Calculated properties

HSE06 hybrid DFT gives a (110) film of MgAuIn (about 9 Å thick, with Ag for the outermost Au) an electron work function of 4.01 eV.
r2SCAN meta-GGA predicts that triclinic RuSc₅ (#2) has a D(E) averaged from about 0.4 eV below to about 0.4 eV above E_F of 1.094 states/eV per atom, a VRH shear modulus G of 36.38 GPa, a polycrystalline Young's modulus (Hill) of 92.32 GPa, a Poisson's ratio from the Hill-averaged bulk and shear moduli of 0.269, a longitudinal wave velocity of the polycrystalline aggregate of 5.318 km s⁻¹ and a transverse elastic wave velocity in the polycrystal of 2.990 km s⁻¹.